{"formula": "IrGe₄", "sg": "Ccce, No. 68", "xc": "r²SCAN+SOC", "density of states within about 0.2 eV of the Fermi level [states/eV per atom]": 0.292}